compound, space group, system, theory, calculated minimum vertical band gap [eV], elastic strain energy [meV per atom], mean in-plane normal stress in the tension-positive convention [GPa]
C2Cl2FNS, P212121, "+3.6% biaxial strain in the (001) plane, other dimensions held", HSE06+D3, 5.273, 0.706, 0.359